BEEF-vdW run on V2Pt3Zn (P4/mmm), (110) surface, 3.8 Å film (remark: doubtful: it includes the strain energy of another functional's geometry) finished: surface energy γ = 2.05 J/m²
r2SCAN run on Nb2VSi2 (P4/mbm), (100) surface, 13.0 Å film finished: surface energy γ = 2.73 J/m²